| compound | space group | functional | result |
|---|---|---|---|
| GaSeBr | Pmn2_1 | r²SCAN+rVV10 | hole DOS mass mdh 2.7 m_0; effective density of states for holes at T = 300 K 1.1e+20 per cm³; valence-band separation Ev1 − Ev2 0.14 eV |
| Sc4HfPt5 | P4/mmm | r2SCAN meta-GGA | average Bader volume per Sc atom 10.2 Å3; average Bader volume per Hf atom 12.4 Å3; average Bader volume per Pt atom 25.2 Å3 |
| Ag2Y3Ge4 | C2/m | r2SCAN meta-GGA | average Bader volume per Y atom 16.4 Å3; average Bader volume per Ag atom 22.5 Å3; average Bader volume per Ge atom 24.2 Å3 |
| Rb3P2Cl9 | P-3m1 | r2SCAN meta-GGA | Eg (r2SCAN, no SOC) 1.99 eV |